DFT results

Sn4Zr5Ca9N18 in C2/m, #12; r2SCAN+rVV10; bulk modulus B: 169 GPa